Calculated properties

When RbBrF6 (R-3m) (constrained to the CsBrF6 lattice) is calculated with DFT-PBEsol (remark: doubtful), the average nearest-neighbor distance at the 12-coordinate Rb site is 3.260 angstrom.